Simulation summary

crystal & case & theory & remark & result \\
\hline
bare Si(001)-(2×1) surface with rebonded SB steps & reaction Si3H8(g) → SiH(SiH3)2* + H* (dissociative adsorption) at two neighbouring rebonded atoms at a step's foot (bare Si and bare Si), 4.73 nm² cell & transition-state theory on rev-vdW-DF2//r2SCAN+rVV10 & r2SCAN+rVV10 missed its lab check on barriers; other bonds change too; the steps were kept buckled, though a level form with spins is lower in some methods & log10 of the rate coefficient in s⁻¹ for crossing the barrier out of the adsorbed state at 1000 °C 12.2 \\
H-covered Si(001)-2×1 & reaction SnCl4(g) + H* → SnCl3* + HCl(g) (exchange with a surface group; the two bonds swap partners) at a surface Ge atom next to Si, 2.36 nm² cell & transition-state theory on HSE06-D3(BJ)//r2SCAN+rVV10 & not checked against measurements; a lower path may exist & log10 of the rate coefficient in s⁻¹ for crossing the barrier out of the adsorbed state at 800 °C 7.4; log10 of the rate coefficient in s⁻¹ for crossing the barrier out of the adsorbed state at 1000 °C 8.3 \\
amorphous SiO2 slab terminated with OH at an areal density of 4.1 nm⁻² & etch step (*O)2Si(OH)2 + H2O(g) + H2O(g) → (*O)Si(OH)3 + *OH + H2O(g) (H2O breaking the Si-O back bond, with a second H2O as the proton's relay; once the site has reacted with 1 H2O), at the Si that starts bonded to O at 1.61, O at 1.63, O at 1.63 and O at 1.63 Å, whose 1.63 Å bond breaks, 1.45 nm² cell & transition-state theory on rev-vdW-DF2//r2SCAN+rVV10 & r2SCAN+rVV10 missed its lab check on barriers; a barrierless path may exist; one patch of a glass that a learned potential made; one site of one small amorphous model; the surface is metastable, as it has a lower form & common logarithm of the rate coefficient in s⁻¹ for crossing the barrier from the adsorbed state at 25 °C -10.4; common logarithm of the rate coefficient in s⁻¹ for crossing the barrier from the adsorbed state at 250 °C -0.7; common logarithm of the rate coefficient in s⁻¹ for crossing the barrier from the adsorbed state at 600 °C 4.5 \\